DFT results

We ran r2SCAN+DMFT at 600 K with a fixed double counting on orthorhombic terbium cobalt germanide Tb₃Co₂Ge₃ in Cmcm, No. 63 (remark: 4f levels left out) and found that its daylight transmittance of a metal's 10 nm film by DMFT is 29 %, its paramagnet's gap in DMFT's optics is 0.0 eV, its weight of the conductivity under 0.5 eV by DMFT, as a share of the bands' is 94 %, its absorption coefficient at 5000 nm by DMFT is 19.4 per μm, its reflectance at 5000 nm by DMFT is 77 % and its solar absorptance of a flat surface by DMFT is 50.5 %.
We ran r2SCAN+DMFT at 600 K with a fixed double counting on Fe3Si in I-42m and found that its daylight transmittance of a metal's 10 nm film by DMFT is 25 %, its paramagnet's gap in DMFT's optics is 0.0 eV, its weight of the conductivity under 0.5 eV by DMFT, as a share of the bands' is 79 %, its absorption coefficient at 5000 nm by DMFT is 28.4 per μm, its reflectance at 5000 nm by DMFT is 84 % and its solar absorptance of a flat surface by DMFT is 41.5 %. Experimentally, Fe3Si (Fm-3m) has a band gap of 0 eV (metallic, no gap).
We ran r2SCAN+DMFT at 600 K with a fixed double counting on Cr23C6-type Fe₂₃B₆ and found that its daylight transmittance of a metal's 10 nm film by DMFT is 20 %, its paramagnet's gap in DMFT's optics is 0.0 eV, its weight of the conductivity under 0.5 eV by DMFT, as a share of the bands' is 86 %, its absorption coefficient at 5000 nm by DMFT is 34.7 per μm, its reflectance at 5000 nm by DMFT is 87 % and its solar absorptance of a flat surface by DMFT is 33 %.
We ran r2SCAN+DMFT at 600 K with no U on the anions and a fixed double counting on Mn2FeZnN in P4/mmm and found that its daylight transmittance of a metal's 10 nm film by DMFT is 29 %, its paramagnet's gap in DMFT's optics is 0.0 eV, its weight of the conductivity under 0.5 eV by DMFT, as a share of the bands' is 69 %, its absorption coefficient at 5000 nm by DMFT is 22.3 per μm, its reflectance at 5000 nm by DMFT is 80 % and its solar absorptance of a flat surface by DMFT is 45.2 %.
When hexagonal Fe₆Ge₂B in P6̄2m, No. 189 is calculated with r2SCAN+DMFT at 600 K with a fixed double counting, the daylight transmittance of a metal's 10 nm film by DMFT is 28 %, the paramagnet's gap in DMFT's optics is 0.0 eV, the weight of the conductivity under 0.5 eV by DMFT, as a share of the bands' is 72 %, the absorption coefficient at 5000 nm by DMFT is 28.3 per μm, the reflectance at 5000 nm by DMFT is 84 % and the solar absorptance of a flat surface by DMFT is 42.9 %.
When tetragonal holmium iron boride HoFeB in P4/nmm, No. 129 is calculated with r2SCAN+DMFT at 600 K with a fixed double counting (remark: 4f levels left out), the daylight transmittance of a metal's 10 nm film by DMFT is 25 %, the paramagnet's gap in DMFT's optics is 0.0 eV, the weight of the conductivity under 0.5 eV by DMFT, as a share of the bands' is 84 %, the absorption coefficient at 5000 nm by DMFT is 34.6 per μm, the reflectance at 5000 nm by DMFT is 90 % and the solar absorptance of a flat surface by DMFT is 45.2 %.
We ran PBEsol+DMFT at 600 K with no U on the anions on Bi2FeO6 in P321 and found that its daylight transmittance of a metal's 10 nm film by DMFT is 65 %, its weight of the conductivity under 0.5 eV by DMFT, as a share of the bands' is 48 %, its solar absorptance of a metal's flat surface by DMFT is 71 %, its absorption coefficient at 633 nm by DMFT is 21.5 per μm, its reflectance at 633 nm by DMFT is 23 % and its gap of the paramagnet in DMFT's optics is 0.0 eV.
When cubic Fe-Ir compound Fe₇Ir in Im3̄m, No. 229 is calculated with r2SCAN+DMFT at 600 K with a fixed double counting, the daylight transmittance of a metal's 10 nm film by DMFT is 17 %, the paramagnet's gap in DMFT's optics is 0.0 eV, the weight of the conductivity under 0.5 eV by DMFT, as a share of the bands' is 59 %, the absorption coefficient at 5000 nm by DMFT is 38.3 per μm, the reflectance at 5000 nm by DMFT is 88 % and the solar absorptance of a flat surface by DMFT is 28.3 %.
When monoclinic cobalt titanium selenide CoTi₂Se₄ in C2/m, No. 12 is calculated with r2SCAN+DMFT at 600 K with no U on the anions and a fixed double counting, the daylight transmittance of a metal's 10 nm film by DMFT is 43 %, the paramagnet's gap in DMFT's optics is 0.0 eV, the weight of the conductivity under 0.5 eV by DMFT, as a share of the bands' is 64 %, the absorption coefficient at 5000 nm by DMFT is 20.2 per μm, the reflectance at 5000 nm by DMFT is 80 % and the solar absorptance of a flat surface by DMFT is 61.1 %.
We ran r2SCAN+DMFT at 600 K with a fixed double counting on tetragonal Fe-Co compound FeCo₂ in P4/mmm, No. 123 and found that its daylight transmittance of a metal's 10 nm film by DMFT is 20 %, its paramagnet's gap in DMFT's optics is 0.0 eV, its weight of the conductivity under 0.5 eV by DMFT, as a share of the bands' is 60 %, its absorption coefficient at 5000 nm by DMFT is 39.1 per μm, its reflectance at 5000 nm by DMFT is 88 % and its solar absorptance of a flat surface by DMFT is 28.1 %.